Simulation summary

CCs$_2$GeS (P$\bar{6}$m2), Sb-on-Ge substitution ($\mathrm{Sb_{Ge}}$), 1 in 7 by PBE+D3 => density of states within about 0.4 eV of the Fermi level 0.439 states/eV per atom
CuGa$_3$La (I4mm), neutral antisite Ga on the Cu sublattice ($\mathrm{Ga_{Cu}}$), 25-atom cell by optB88-vdW => density of states within about 0.4 eV of the Fermi level 0.308 states/eV per atom
GeSiSn (P3m1), Ga-on-Sn substitution ($\mathrm{Ga_{Sn}}$) (next to 3 Ge and 1 Si), 12.5% Ga by PBEsol => density of states within about 0.4 eV of the Fermi level 0.120 states/eV per atom
C$_4$CrMoW$_2$ (Pmm2) by r2SCAN => density of states within about 0.4 eV of the Fermi level 0.225 states/eV per atom
ordered Hf$_{0.25}$Ti$_{0.75}$N (Cmmm) by revPBE => density of states within about 0.4 eV of the Fermi level 0.418 states/eV per atom
InSbTe$_3$, Pb-on-Sb substitution ($\mathrm{Pb_{Sb}}$) in a sheet, 14.3% Pb by PBE+D3(BJ) (remark: doubtful: the average over energy may be far from the value at the Fermi level itself, and can even change the other way) => density of states within about 0.4 eV of the Fermi level 0.206 states/eV per atom
C54 TiSi2 (Fddd), Ta substituting for Ti, 1 in 12 by PBE => density of states within about 0.4 eV of the Fermi level 0.343 states/eV per atom
Pd by revPBE (remark: doubtful) => density of states within about 0.4 eV of the Fermi level 1.701 states/eV per atom
pyrite-type PtSb2 (Pa-3), neutral Sb-on-Pt antisite, 48-atom cell by r2SCAN => density of states within about 0.4 eV of the Fermi level 0.182 states/eV per atom
CSi$_3$ (P3m1), neutral O interstitial defect ($\mathrm{O_{i}}$), 36-atom cell by r2SCAN => density of states within about 0.4 eV of the Fermi level 0.182 states/eV per atom
Au (Fm-3m), neutral Au interstitial, 27-atom cell by PBEsol => density of states within about 0.4 eV of the Fermi level 0.296 states/eV per atom
CN$_2$Nb$_6$ (P$\bar{3}$1m) by PBEsol => density of states within about 0.4 eV of the Fermi level 0.380 states/eV per atom
W, neutral monovacancy ($\mathrm{v_{W}}$), 32-atom cell by PBEsol => density of states within about 0.4 eV of the Fermi level 0.472 states/eV per atom
HfTi3Si4 (Pm), neutral Si interstitial, 32-atom cell by revTPSS => density of states within about 0.4 eV of the Fermi level 0.422 states/eV per atom
AlGa$_2$O$_6$Ti (R3) by RPBE (remark: doubtful) => density of states within about 0.4 eV of the Fermi level 0.302 states/eV per atom, spin polarisation near the Fermi level 96.26 %
C$_2$SiTa$_3$ (P6$_3$/mmc), B-on-C substitution ($\mathrm{B_{C}}$), 25% B by rSCAN => density of states within about 0.4 eV of the Fermi level 0.359 states/eV per atom
Ga$_2$Li$_3$ (R$\bar{3}$m), neutral antisite Ga on the Li sublattice ($\mathrm{Ga_{Li}}$) (next to 8 Ga and 6 Li), 35-atom cell by SCAN => density of states within about 0.4 eV of the Fermi level 0.203 states/eV per atom
PtTe2 (P-3m1), Bi substituting for Te, 1 in 18 by PBEsol => density of states within about 0.4 eV of the Fermi level 0.375 states/eV per atom
IrO2 (P42/mnm) by PBE => density of states within about 0.4 eV of the Fermi level 0.497 states/eV per atom, Drude plasma energy (mean over directions) 3.768 eV, Drude plasma energy (in the basal plane) 4.070 eV, Drude plasma energy (along c) 3.075 eV, resistivity times mean free path, ρλ (mean over directions) 12.16 10⁻¹⁶ Ω m², resistivity times mean free path, ρλ (in the basal plane) 10.85 10⁻¹⁶ Ω m²
C$_3$GeSi$_4$ (Cm) by PBE => density of states within about 0.4 eV of the Fermi level 0.129 states/eV per atom
K4P3 (Cmcm) by PBE => density of states within about 0.4 eV of the Fermi level 0.264 states/eV per atom
ordered Ta$_{0.25}$Nb$_{0.75}$Co$_2$ (R3m), Fe-on-Co substitution ($\mathrm{Fe_{Co}}$) (site 1 of 4), 12.5% Fe by PBEsol => density of states within about 0.4 eV of the Fermi level 1.464 states/eV per atom, spin polarisation near the Fermi level -5.65 %, net spin moment of the cell 2.147 μB, largest spin moment on one atom 1.096 μB
Al$_4$TiW (I$\bar{4}$m2) by PBE => density of states within about 0.4 eV of the Fermi level 0.615 states/eV per atom
In4GaTe5 (R-3m), Br substituting for Te (site 2 of 3), 6.67% Br by PW91 => density of states within about 0.4 eV of the Fermi level 0.462 states/eV per atom